Computed values

Task: estimate the Meep, on r2SCAN with the gap of HSE06 result for KPbInMoO6 (R3).
Answer: wire-grid polarizer extinction ratio at 248 nm 31.9 dB and TM transmittance of the wire-grid polarizer at 248 nm 44 %

Task: estimate the HSE06 result for Sc3InO6 (Pcca).
Answer: calculated minimum direct band gap 5.06 eV

Q: What does HSE06 give for CsWOF6 (Cm)?
A: The calculated minimum direct band gap is 3.88 eV.

Task: estimate the r²SCAN result for Na4Li8Sn3Sb (R3m).
Answer: average interband ε2 from 800 to 2500 nm 10.1, ⟨σ_abs⟩/V over the 700–1350 nm band for a small sphere in H₂O 8.0 μm² per μm³ and ⟨σ_abs⟩/V over the 400–700 nm band for a small sphere in H₂O 9.4 μm² per μm³

Task: estimate the r2SCAN with independent particles and HSE06's gap, at long wavelengths result for LuBi3O6 (Ia-3).
Answer: long-wavelength birefringence in the independent-particle approximation 0.000 and index of refraction n(λ → ∞) at the independent-particle level 2.37

Q: What does Boltzmann transport at a constant relaxation time (r2SCAN's bands fitted to HSE06's, with spin-orbit coupling) give for LiTlS (P4/nmm) (temperature: 900, bands: hse06, doping: 19)?
A: The Seebeck coefficient at 900 K and a hole concentration of 10¹⁹ cm⁻³ in the constant relaxation time approximation is 504 μV K⁻¹, the conductivity mass of holes (p = 10¹⁹ cm⁻³, T = 900 K) is 0.88 m_e, the Nv*K* (p-type, 10¹⁹ cm⁻³, 900 K) is 2.6, the maximum p-type power factor at 900 K (τ = 10 fs) is 47.9 μW/(cm K²), the doping-optimized p-type power factor along the most favorable axis at 900 K for a 10 fs scattering time is 50.2 μW/(cm K²) and the p-type PF_best/PF_worst at 900 K and the optimal doping for the best axis is 1.2.

Q: What does HSE06 give for Na2PbCd3O6 (P3112)?
A: The calculated minimum direct band gap is 1.86 eV, the crystal density is 7.29 g/cm3 and the formation energy with respect to competing phases is -4 meV atom⁻¹.

Task: estimate the r2SCAN, with independent particles result for TaWSi4 (P4/mmm).
Answer: film extinction coefficient at 365 nm 2.39 and refractive index n of the film at 365 nm 3.97